1. ordered MgTe0.5S0.5 (space group P-4m2): PET-MAD-S 1.6 (machine-learned potential) energy of mixing from MgTe and MgS in the F-43m structure 49.24 meV/atom